With RPBE, we obtain for the Si monovacancy on the mixed Ca–Si termination of R$\bar{3}$m CaSi$_{2}$(10$\bar{1}$1) (ideal cut, lowest-energy termination) (remark: the same calculation in r2SCAN missed its lab check on pure metals' adatoms; a lower path may exist; may depend on the cell's size; may not be converged with the cell's size; uses lower magnetic states in which it wasn't relaxed; this ideal face wouldn't be stable in equilibrium) a migration barrier perpendicular to [010] of 2.60 eV and an activation energy Q for diffusion transverse to [010], formation plus migration, at exact stoichiometry and 300 °C of 3.05 eV.
Calculations on migration of the tin interstitial in magnesium oxide (MgO) (Fm$\bar{3}$m, #225) (path: the lowest for long-range travel, charge +4) with DFT-r2SCAN (remark: not checked against measurements) yield a barrier height for migration of 3.37 eV, an activation volume for migration (positive when the barrier increases with pressure) of 9.3 Å3, a strain derivative of the migration barrier for biaxial strain in the (001) plane (tensile positive), minimum over orientations of -513 meV/%, a highest slope of migration energy vs. tensile biaxial strain in the (001) plane among hop orientations of 55 meV/%, a lower limit over orientations of the slope of hopping barrier versus tensile strain, uniaxial loading along [110] of -291 meV/% and a (∂E$_{m}$/∂ε)_max over orientations, uniaxial stress along [110], tension positive of 35 meV/%.
With RPBE on r2SCAN geometries, we obtain for silicon diffusing by the vacancy mechanism in zirconium carbide (ZrC) (Fm$\bar{3}$m, #225) (on Zr's site, paired with a vacancy of Zr) (remark: not checked against measurements; a lower path may be missing; activation energies built on it missed their lab check) a migration energy for three-dimensional diffusion of 4.42 eV and an E$_{saddle}$,max (solute hops) − E$_{min}$ (solute–vacancy pair) of 2.64 eV.
Calculations on Ir migration by the vacancy mechanism in TiAl3 (I4/mmm) (starting from Ir on Al's site and a vacancy of Al, whose lowest pair has Ir moved to Ti's site) with RPBE on r2SCAN geometries (remark: not checked against measurements; activation energies built on it missed their lab check) yield an activation energy for migration within the (001) plane of 1.37 eV, an upper bound on the barrier to 3D long-range migration, E$_{m}$ of 1.87 eV and an E$_{saddle}$,max (solute hops) − E$_{min}$ (solute–vacancy pair) of 1.37 eV.
Calculations on migration of the vanadium interstitial in titanium carbide (TiC) (Fm$\bar{3}$m, #225) with DFT-r2SCAN (remark: not checked against measurements) yield a migration energy for three-dimensional diffusion of 1.07 eV and a dissolution energy of V at the rate-limiting saddle point (reference: bulk vanadium) of 7.62 eV.
Calculations on lanthanum diffusing by the vacancy mechanism in nickel monoaluminide (NiAl) (Pm$\bar{3}$m, #221) (on Ni's site, paired with a vacancy of Ni) with optB86b-vdW on r2SCAN geometries (remark: not checked against measurements; activation energies built on it missed their lab check) yield a migration energy for three-dimensional diffusion of 2.37 eV and an E$_{saddle}$,max (solute hops) − E$_{min}$ (solute–vacancy pair) of 2.37 eV.
With DFT-r2SCAN, we obtain for diffusion of the interstitial F along the (112)[1-10] symmetric tilt grain boundary in C11b MoSi2 (remark: not checked against measurements; some host atoms leave their sites in the lowest form) a migration barrier along [1$\bar{1}$0] of 1.56 eV.
Calculations on migration of the cobalt interstitial in nickel disilicide (NiSi$_{2}$) (Fm$\bar{3}$m, #225) with PBEsol on r2SCAN geometries (remark: not checked against measurements) yield a migration energy for three-dimensional diffusion of 2.81 eV, a dissolution energy of Co at the rate-limiting saddle point (reference: bulk cobalt) of 2.73 eV, a ΔE (true interstitial − most stable form, on a host atom's site) of 0.46 eV and a diffusion barrier between interstitial sites, excluding paths that rest on a host atom's site of 5.69 eV.
With PBEsol on r2SCAN geometries, we obtain for Ga migration by the vacancy mechanism in HfC (Fm-3m) (on C's site, paired with a vacancy of C) (remark: not checked against measurements; activation energies built on it missed their lab check) a migration energy for three-dimensional diffusion of 3.19 eV and an E$_{saddle}$,max (solute hops) − E$_{min}$ (solute–vacancy pair) of 2.34 eV.
With PBEsol on r2SCAN geometries, we obtain for migration of the cobalt interstitial in palladium silicide (Pd$_{2}$Si) (P$\bar{6}$2m, #189) (remark: not checked against measurements; the whole cell distorts, so it may depend on the cell's size) a migration energy for three-dimensional diffusion of 1.87 eV and a dissolution energy of Co at the rate-limiting saddle point (reference: bulk cobalt) of 3.12 eV.
With RPBE on r2SCAN geometries, we obtain for lanthanum diffusing by the vacancy mechanism in tantalum (Ta) (Im$\bar{3}$m, #229) (on Ta's site, paired with a vacancy of Ta) (remark: not checked against measurements) a migration energy for three-dimensional diffusion of 1.43 eV, an E$_{saddle}$,max (solute hops) − E$_{min}$ (solute–vacancy pair) of 1.43 eV and a solute–vacancy binding energy (positive = attractive) of 1.39 eV.
With HSE06 on r2SCAN geometries, we obtain for Ni migration by the interstitial mechanism in Ta2AlC (P63/mmc) (remark: not checked against measurements; a hybrid on so coarse a k-mesh is unreliable in a metal) an activation energy for migration within the (001) plane of 1.06 eV.
With DFT-r2SCAN, we obtain for tungsten diffusing by the vacancy mechanism in ruthenium aluminide (RuAl) (Pm$\bar{3}$m, #221) (starting from W on Ru's site and a vacancy of Ru, whose lowest pair has W moved to Al's site) (remark: not checked against measurements; an upper bound; activation energies built on it missed their lab check) a migration energy for three-dimensional diffusion of 2.66 eV and an E$_{saddle}$,max (solute hops) − E$_{min}$ (solute–vacancy pair) of 2.46 eV.
With DFT-r2SCAN, we obtain for migration of the tantalum interstitial in theta-alumina (path: the lowest for long-range travel along one line, charge +2) (remark: not checked against measurements) a barrier height for migration of 1.67 eV.
Calculations on Cl migration by the interstitial mechanism in Si2N2O (Cmc21) (path: the lowest for long-range travel along one line, charge +1) with DFT-HSE06 (remark: not checked against measurements) yield a barrier height for migration of 0.81 eV, an activation volume for migration (positive when the barrier increases with pressure) of -0.5 Å3, a ∂E$_{m}$/∂ε$_{biax}$ in the (001) plane, tensile strain positive of -48 meV/% and a strain derivative of the migration barrier for uniaxial stress along [100] (tensile strain positive) of 0 meV/%.
With DFT-r2SCAN, we obtain for migration of the sodium interstitial in dinickel silicide (Ni$_{2}$Si) (Pnma, #62) (axes b < a < c) (remark: not checked against measurements; the whole cell distorts, so it may depend on the cell's size) a migration energy along [010] of 1.40 eV, a migration energy for three-dimensional diffusion of 1.90 eV and a dissolution energy of Na at the rate-limiting saddle point (reference: bulk sodium) of 6.73 eV.